Computed values

Formula & Space group & System & Theory & Result & experimental value \\
\hline
cubic As1 Te1 & Fm-3m, #225 & - & MACE-MPA-0 (machine-learned potential) & Hill-averaged shear modulus G$_H$ 26.51 GPa; Hill Young's modulus E$_H$ 68.46 GPa; elastic constant C$_{11}$ 142.5 GPa; elastic constant C$_{12}$ 10.73 GPa; elastic constant C$_{44}$ 12.86 GPa; VRH Poisson's ratio 0.291 & - \\
orthorhombic Pb3 Si5 & Pmm2, #25 & +2% equibiaxial strain in (001), other strain components zero & r²SCAN & near-Fermi-level density of states (DOS, window half-width ≈ 0.2 eV) 0.197 states/eV per atom; elastic strain energy 7.902 meV atom⁻¹; mean in-plane stress σ$_∥$ (positive = tensile) 2.280 GPa & - \\
InGaO3 & Cm & -3.6% uniaxial strain along [010], other dimensions held & PBE+D3 & calculated minimum direct band gap 1.376 eV & unstrained InGaO3 (β-Ga2O3 type, C2/m): band gap = 3.3 eV (approximate) \\
rhombohedral Ag1 S2 Y1 & R-3m, #166 & fixed NaYS$_2$ cell & HSE06@PBE & calculated band gap 3.0 eV & - \\
TaSiC2 & P63mc & - & PET-MAD-S 1.6 (machine-learned potential) & bulk elastic modulus 207 GPa & - \\
orthorhombic Ge1 N3 P1 & Amm2, #38 & - & PBE+D3(BJ) & average electron effective mass 0.44 m_e & - \\
HfO2 & P42/nmc & at 2 GPa & LDA & ε$_s$ 48 & HfO2 (phase not stated) at ambient pressure: static permittivity = 21 (approximate value) \\
monoclinic Ge1 N4 Si2 & Pm, #6 & +2% biaxial strain parallel to (001) & GFN1-xTB (tight binding) & calculated minimum direct band gap 3.977 eV & - \\